First-principles data

## MnPd4 (I4/m, no. 87), (001) surface, 7.8 Å film
vdW-DF-C09 results
remark: not the ground state
magnetic moment: 0.96 μB/atom

## InSn (Pmmn, no. 59), (001) surface, 20.1 Å film
HISS results
work function: 4.24 eV

## PuOBr (P4/nmm), (100) surface, 8.1 Å film
PBEsol results
surface energy: 0.71 J/m2

## SnGe10Si (P3m1, no. 156), neutral Ge monovacancy (site 9 of 10), 48-atom cell, from the pure elements
LDA results
remark: doubtful: it includes the strain energy of another functional's geometry
formation energy: 2.48 eV

## Sc2Au2Zn3, (100) thin film, about 9 Å thick (on the ordered crystal's own axes), with Cu for the outermost Au
r2SCAN results
work function: 3.62 eV

## InSn2 (I4/mmm, no. 139), (001) surface, 22.1 Å film
r2SCAN results
density of states within about 0.2 eV of the Fermi level: 0.506 states/eV per atom

## In4PbGe3Te4 (Pm, no. 6)
LDA results
remark: doubtful: it includes the strain energy of another functional's geometry
energy of mixing from InGeTe and InPbTe in the R-3m structure: -1.839 meV/atom

## Sc2ZrO (P63/mmc, no. 194), (10-10) surface, 10.9 Å film
LDA results
density of states within about 0.2 eV of the Fermi level: 1.018 states/eV per atom

## ordered Cd0.5Zn0.5S (Cm, no. 8), (010) surface, 9.8 Å film
HSE06 results
mean distance to the nearest neighbour: 2.362 Å
distance between the film's outermost nuclei: 8.360 Å
shortest distance between two atoms: 2.262 Å

## Li2Cu2TiS4 (I-42m, no. 121), (001) surface, 22.5 Å film
r2SCAN+rVV10 results
ionization potential: 3.86 eV

## scandium sesquiselenide (R-3, no. 148), Hf-on-Sc substitution (site 3 of 3), 1 in 16
SCAN+rVV10 results
largest spin moment on one atom: 0.154 μB

## Cr3CN (Cmcm, no. 63), (110) surface, 5.3 Å film
PBEsol+DMFT results
largest lasting moment of a d shell in the paramagnet: 1.023 μB
largest instantaneous moment of a d shell: 2.225 μB
mass enhancement of the quasiparticles: 1.759